Simulation summary

We ran WC on CaCu5-type LaCu₅ [No. 191] and found that its mean density of states in a window of roughly ±0.2 eV centred on EF is 0.656 states/eV per atom. When tetragonal LaIrSi₃ [No. 107] is calculated with DFT (PBEsol), the mean density of states in a window of roughly ±0.2 eV centred on EF is 0.324 states/eV per atom. When hexagonal Ni₂Ge [No. 194] is calculated with rVV10, the mean density of states in a window of roughly ±0.2 eV centred on EF is 0.610 states/eV per atom. When V2AlC MAX phase [P63/mmc] is calculated with DFT (PBEsol), the mean density of states in a window of roughly ±0.2 eV centred on EF is 0.553 states/eV per atom. When B2 AuZn [No. 221] is calculated with SCAN, the mean density of states in a window of roughly ±0.2 eV centred on EF is 0.224 states/eV per atom and the average vF is 15.76 10⁵ m/s. When Ni3Sn4 [C2/m] (+0.5% uniaxial strain along [010]) is calculated with DFT (LDA), the mean density of states in a window of roughly ±0.2 eV centred on EF is 0.457 states/eV per atom. We ran DFT (LDA) on hexagonal ordered NiP₀.₅As₀.₅ [No. 187] and found that its mean density of states in a window of roughly ±0.2 eV centred on EF is 0.485 states/eV per atom. We ran DFT (PBE) on tetragonal Ba₂BiVO₆ [No. 123] and found that its mean density of states in a window of roughly ±0.2 eV centred on EF is 0.188 states/eV per atom. We ran DFT (LDA) on tetragonal PbSn [No. 119] and found that its mean density of states in a window of roughly ±0.2 eV centred on EF is 0.587 states/eV per atom and its average vF is 11.47 10⁵ m/s. We ran PBE+D3(BJ) on monoclinic SnPtSe₄ [No. 12] (biaxially strained by +1.2% in the (100) plane) and found that its mean density of states in a window of roughly ±0.2 eV centred on EF is 0.165 states/eV per atom, its strain-induced change in total energy is 2.314 meV atom⁻¹ and its half-trace of the in-plane stress tensor (compression negative) is 1.300 GPa. We ran DFT (PBE) on NiW2 [Fm-3m] and found that its mean density of states in a window of roughly ±0.2 eV centred on EF is 1.260 states/eV per atom. We ran DFT (r2SCAN) on orthorhombic ordered Ta₁.₅Nb₁.₅Zn₂ [No. 38] and found that its mean density of states in a window of roughly ±0.2 eV centred on EF is 0.815 states/eV per atom. We ran DFT (PBE) on orthorhombic TaRuPtCo [No. 47] (at 7.5 GPa) and found that its mean density of states in a window of roughly ±0.2 eV centred on EF is 0.674 states/eV per atom and its average vF is 3.790 10⁵ m/s. We ran RPBE on tetragonal KCu₂Se₂ [No. 139] (at 1.5 GPa) and found that its mean density of states in a window of roughly ±0.2 eV centred on EF is 0.645 states/eV per atom. When orthorhombic YReOs₂Si₂ [No. 65] (at 3 GPa) is calculated with r2SCAN+rVV10, the mean density of states in a window of roughly ±0.2 eV centred on EF is 0.646 states/eV per atom. When Cr4MnFeB4 [P4/m] is calculated with DFT (PBEsol), the mean density of states in a window of roughly ±0.2 eV centred on EF is 0.769 states/eV per atom, the near-EF spin polarization is 2.17 % and the largest local spin magnetic moment μ_spin is 1.452 Bohr magnetons. When cubic Ba₂PdWO₆ [No. 225] (at the lattice parameters of Ba₂NiWO₆) is calculated with DFT (PBEsol), the mean density of states in a window of roughly ±0.2 eV centred on EF is 0.288 states/eV per atom. When bcc Fe [Im-3m] (-1.5% biaxial strain in the (001) plane) is calculated with DFT (r2SCAN), the mean density of states in a window of roughly ±0.2 eV centred on EF is 0.712 states/eV per atom, the average vF is 4.424 10⁵ m/s, the near-EF spin polarization is -66.21 % and the largest local spin magnetic moment μ_spin is 2.646 Bohr magnetons. Measurements on unstrained Fe (Im-3m) find an ordered moment of 2.2 μB (for Fe, polarized neutron diffraction). We ran revTPSS on tetragonal WTiO₄ [No. 119] and found that its mean density of states in a window of roughly ±0.2 eV centred on EF is 0.300 states/eV per atom. When tetragonal Pd₄Se [No. 114] (biaxially strained by +0.5% in the (001) plane) is calculated with LDA (VWN), the mean density of states in a window of roughly ±0.2 eV centred on EF is 0.482 states/eV per atom. When cubic MoGa [No. 198] (at the lattice parameters of MoSi) is calculated with DFT (PBEsol), the mean density of states in a window of roughly ±0.2 eV centred on EF is 0.639 states/eV per atom. When orthorhombic TaWMoP₃ [No. 38] (under uniaxial strain of +1.2% in the [100] direction) is calculated with DFT (PBE), the mean density of states in a window of roughly ±0.2 eV centred on EF is 0.445 states/eV per atom, the strain-induced change in total energy is 2.236 meV atom⁻¹ and the σ (uniaxial, tension positive) is 3.920 GPa. We ran DFT (PBE) on cubic IrNiSi [No. 216] and found that its mean density of states in a window of roughly ±0.2 eV centred on EF is 0.872 states/eV per atom and its average vF is 3.453 10⁵ m/s. When hexagonal Co₂Ge [No. 194] (at 6 GPa) is calculated with DFT (PBEsol), the mean density of states in a window of roughly ±0.2 eV centred on EF is 1.022 states/eV per atom. When CuZr [Cmcm] is calculated with DFT (PBE), the mean density of states in a window of roughly ±0.2 eV centred on EF is 0.951 states/eV per atom and the average vF is 2.357 10⁵ m/s. When NbMoB4 [Pmmm] is calculated with DFT (r2SCAN), the mean density of states in a window of roughly ±0.2 eV centred on EF is 0.385 states/eV per atom. We ran DFT (PBE) on GaNbS4 [R-3m] and found that its mean density of states in a window of roughly ±0.2 eV centred on EF is 0.394 states/eV per atom. We ran DFT (PBEsol) on tetragonal MnO₂ [No. 141] (remark: not the ground state; doubtful) and found that its mean density of states in a window of roughly ±0.2 eV centred on EF is 0.173 states/eV per atom and its near-EF spin polarization is 91.55 %. When hcp Co [No. 194] (biaxially strained by -0.8% in the (0001) plane) is calculated with DFT (r2SCAN), the mean density of states in a window of roughly ±0.2 eV centred on EF is 0.782 states/eV per atom, the average vF is 3.644 10⁵ m/s, the near-EF spin polarization is -68.89 %, the largest local spin magnetic moment μ_spin is 1.896 Bohr magnetons, the strain-induced change in total energy is 2.270 meV atom⁻¹ and the half-trace of the in-plane stress tensor (compression negative) is -4.272 GPa. When unstrained Co (P63/mmc) is measured, the ordered moment is 1.72 μB (for Co, 0 K, neutron diffraction). We ran DFT (LDA) on trigonal HfW₂CN₂ [No. 156] and found that its mean density of states in a window of roughly ±0.2 eV centred on EF is 0.438 states/eV per atom. When FeCoTe2 [Imm2] (-1.2% biaxial strain in the (001) plane) is calculated with DFT (PBEsol), the mean density of states in a window of roughly ±0.2 eV centred on EF is 0.871 states/eV per atom, the near-EF spin polarization is -8.61 %, the largest local spin magnetic moment μ_spin is 1.567 Bohr magnetons, the strain-induced change in total energy is 3.273 meV atom⁻¹ and the half-trace of the in-plane stress tensor (compression negative) is -2.645 GPa. When Ti2Ag [I4/mmm] (on the lattice of Zr2Ag) is calculated with DFT (PBEsol) (remark: doubtful), the mean density of states in a window of roughly ±0.2 eV centred on EF is 0.634 states/eV per atom.